- N-loss step CH₂N* → CH₂* + N* on the ScSi(010) slab (Sc/Si-terminated, bulk cell edges c < a < b): optB88-vdW//rev-vdW-DF2 (remark: the same calculation in rev-vdW-DF2 missed its lab check) energy barrier for the surface reaction from the adsorbed initial state 1.16 eV
- the reaction Ru(Me-amd)2(CO)2* → Ru(CH3NC(CH3)NCH2)(Me-amd)(CO)2* + H* on Ru(10-15) precovered with 5.9 O per nm², 1.69 nm² cell, Me-amd: N,N'-dimethylacetamidinate: rev-vdW-DF2 (remark: this method missed its lab check on clean surfaces' barriers; the layer rearranges into a higher form than its reference, and a lower one may exist; the search may have missed a lower arrangement of the layer) energy barrier for the surface reaction from the adsorbed initial state 1.09 eV, Ea,app (from the gas-phase reactant) -2.79 eV
- Rh(CH₂CHCH₂)(CO)₂(a) → Rh(CO)₂(a) + CH₂CHCH₂(a) on oxygen-precovered rhodium (111) at 7.9 O nm⁻², lateral cell area: 1.01 nm²: RPBE//rev-vdW-DF2 (remark: the layer rearranges into a higher form than its reference, and a lower one may exist; the search may have missed a lower arrangement of the layer; DFT didn't follow the whole path) energy barrier for the surface reaction from the adsorbed initial state 2.27 eV, Ea,app (from the gas-phase reactant) 2.21 eV, ΔΔE_TS (covered − clean, each vs. gas phase) 2.91 eV
- acetylacetonate-loss step Al(C5H7O2)(CH₃)* → Al(CH₃)* + C5H7O2* on RuAl(110) (mixed Al/Ru termination), acac: acetylacetonate: optB88-vdW//rev-vdW-DF2 (remark: the same calculation in rev-vdW-DF2 missed its lab check; DFT didn't follow the whole path) energy barrier for the surface reaction from the adsorbed initial state 0.69 eV
- the reaction CH3CH(CH3)OH* → CH3C(CH3)OH* + H* on Pt(111): optB88-vdW//rev-vdW-DF2 (remark: the same calculation in rev-vdW-DF2 missed its lab check; further bonds break past the saddle) energy barrier for the surface reaction from the adsorbed initial state 0.54 eV, Ea,app (from the gas-phase reactant) -0.27 eV
- surface reaction CH₃CNCH₃_ads → CH₃CNCH₂_ads + H_ads on NiSi(010) terminated by both Ni and Si atoms (axis convention b < a < c): RPBE//rev-vdW-DF2 energy barrier for the surface reaction from the adsorbed initial state 1.08 eV
- reaction Si2H6* → 2 SiH3* on Ru/Si-terminated CsCl-type RuSi(110) precovered with 2.1 tmm per nm², 0.97 nm² cell, tmm: trimethylenemethane: RPBE//rev-vdW-DF2 (remark: an adsorbate has partly split; it may split as it lands) energy barrier for the surface reaction from the adsorbed initial state 0.87 eV
- dissociation of adsorbed CH₃CH(CH₃)OH into adsorbed CH₃C(CH₃)OH and H on the Ir(111) surface precovered with 1.9 MeCp ligands per nm², lateral cell area: 1.61 nm²: RPBE//rev-vdW-DF2 (remark: the reactant is unbound in this method, so this means little) energy barrier for the surface reaction from the adsorbed initial state 1.17 eV
- surface step SiH₃Cl* → SiH₂Cl* + H* on the Si-terminated (011) facet of MnP-structured RhSi (axis convention b < a < c) at 12.6 Si/nm² precoverage, lateral cell area: 1.58 nm²: RPBE//rev-vdW-DF2 (remark: the search may have missed a lower arrangement of the layer; the reactant is unbound in this method, so this means little) energy barrier for the surface reaction from the adsorbed initial state 0.43 eV
- dissociation of adsorbed SiF₂CH₃ into adsorbed SiFCH₃ and F on Si/Ti-terminated C54 TiSi₂(131) (a < b < c setting): RPBE//rev-vdW-DF2 (remark: a reactant or product has no intact minimum; further bonds break past the saddle) energy barrier for the surface reaction from the adsorbed initial state 0.01 eV
- the reaction MoOCl3* → MoCl3* + O* on Mo(110) precovered with 10.7 H per nm², 1.12 nm² cell: optB88-vdW//rev-vdW-DF2 (remark: the same calculation in rev-vdW-DF2 missed its lab check on clean surfaces' barriers; it may split as it lands) energy barrier for the surface reaction from the adsorbed initial state 0.34 eV
- Ni(CH₂CHCH₂)₂* → Ni(CH₂CHCH₂)(CH₂CCH₂)* + H* on the Ni-terminated δ-Ni₂Si(100) surface (b < a < c setting) with 4.8 I/nm² preadsorbed, lateral cell area: 1.05 nm²: RPBE//rev-vdW-DF2 (remark: close to its periodic image, so may depend on the cell's size; the barrier may be too high, as the path starts above the reactants' lowest state; the layer rearranges into a higher form than its reference, and a lower one may exist; the reactant is unbound in this method, so this means little) energy barrier for the surface reaction from the adsorbed initial state 1.98 eV